First-principles data

Within PBE+U, BiNi6O12P (F-43m) is found to have a volume per atom of 11 A^3/atom.
KCrP2S7 (C2) was studied in HSE06 hybrid DFT, where its magnetic moment per atom equals 0.3 μB/atom.